monoclinic NaNbN2 [P21/c] by DFT (r2SCAN) => net spin moment 0.00 Bohr magnetons per atom
NaLiO2 [P63/mmc] by r²SCAN+rVV10 => net spin moment 0.00 Bohr magnetons per atom
rhombohedral LiCaIrH6 [R3m] by DFT (r2SCAN) => net spin moment 0.00 Bohr magnetons per atom
SrTl3 [Pm-3m] by DFT-PBE => net spin moment 0.00 Bohr magnetons per atom
tetragonal Li3HgCd2Sb3 [I-4m2] by r²SCANh => net spin moment 0.00 Bohr magnetons per atom
monoclinic Cs3H(SH)2 [C2] by DFT (r2SCAN) => net spin moment 0.00 Bohr magnetons per atom
cubic PdIn4 [Im-3m] by DFT (r2SCAN) => net spin moment 0.00 Bohr magnetons per atom
NaLi2NiGe3 [Cmcm] by r²SCAN+rVV10 => net spin moment 0.00 Bohr magnetons per atom
monoclinic Ca4BiBr5 [P2/m] by r²SCAN+rVV10 => net spin moment 0.00 Bohr magnetons per atom
BaGa3Al2 [I4/mmm] by DFT (r2SCAN) => net spin moment 0.00 Bohr magnetons per atom
tetragonal La2Te [P4/nmm] by r²SCAN+rVV10 => net spin moment 0.00 Bohr magnetons per atom
rhombohedral Tl2YSbS4 [R-3m] by DFT (r2SCAN) => net spin moment 0.00 Bohr magnetons per atom
rhombohedral Y2CTe [R-3m] by DFT (r2SCAN) => net spin moment 0.00 Bohr magnetons per atom
cubic Ru2CdTe [Fm-3m] by DFT (r2SCAN) => net spin moment 0.00 Bohr magnetons per atom
orthorhombic CsTlI3 [Cmcm] by r²SCAN+rVV10 => net spin moment 0.00 Bohr magnetons per atom
orthorhombic KAuPo [Pmma] by r²SCAN+rVV10 => net spin moment 0.00 Bohr magnetons per atom
KTiF5 [C2/m] by DFT (r2SCAN) => net spin moment 0.00 Bohr magnetons per atom
orthorhombic LaScS3 [Cmcm] by DFT (r2SCAN) => net spin moment 0.00 Bohr magnetons per atom
cubic Li2AgSb [F-43m] by r²SCAN+rVV10 => net spin moment 0.00 Bohr magnetons per atom
trigonal Hg2InNbF6 [P3] by r²SCAN+rVV10 => net spin moment 0.00 Bohr magnetons per atom
rhombohedral Lu2PS [R-3m] by DFT (r2SCAN) => net spin moment 0.00 Bohr magnetons per atom
KCo4(PO4)3 [Pnnm] by r²SCAN+U (remark: the magnetic order is undecided) => net spin moment 0.30 Bohr magnetons per atom
triclinic Ca2NbN3 [P-1] by DFT (r2SCAN) => net spin moment 0.00 Bohr magnetons per atom
Dy3InN [Pm-3m] by DFT (r2SCAN) (remark: 4f moments left out) => net spin moment 0.00 Bohr magnetons per atom
L12 LaPd3 by r²SCAN+rVV10 => net spin moment 0.00 Bohr magnetons per atom
hexagonal HoScB4 [P6/mmm] by DFT (r2SCAN) (remark: 4f moments left out) => net spin moment 0.00 Bohr magnetons per atom
InGa2AsTe3 [Cm] by DFT (r2SCAN) => net spin moment 0.00 Bohr magnetons per atom
monoclinic NaMoO2(PO4) [P21/c] by DFT (r2SCAN) => net spin moment 0.00 Bohr magnetons per atom
trigonal La3As2Te [P-3m1] by DFT (r2SCAN) => net spin moment 0.00 Bohr magnetons per atom
ZnI2 [C222] by r²SCAN+rVV10 => net spin moment 0.00 Bohr magnetons per atom
tetragonal SrPd9Sb2P3 [P4mm] by DFT (r2SCAN) => net spin moment 0.00 Bohr magnetons per atom
1T-iridium ditelluride by r²SCAN+D4 => net spin moment 0.00 Bohr magnetons per atom